With N12, we obtain for FePt2Ag (P4/mmm) a DOS within ~0.2 eV of E_F of 0.688 states/eV per atom, an average v_F of 4.861 10⁵ m/s, a spin polarization near the Fermi level of -37.32 %, a maximum local spin moment of 2.783 μ_B, a magnetocrystalline anisotropy energy (positive for an easy axis) of 0.828 meV atom⁻¹ and a K_MCA (> 0 for an easy axis) of 9.033 MJ/m³. With PBEsol+SOC, we obtain for Au6NiBi (P4/mmm) (constrained to the Pd6NiBi lattice) a DOS within ~0.2 eV of E_F of 0.376 states/eV per atom. With GGA-PBEsol, we obtain for ScTe2 (Immm) (+1% [010] uniaxial strain) a DOS within ~0.2 eV of E_F of 0.364 states/eV per atom and a σ_uniaxial (tensile > 0) of 1.291 GPa. Calculations on ordered In0.6Al0.4P (R-3m) with DFT-LDA yield a DOS within ~0.2 eV of E_F of 0.478 states/eV per atom.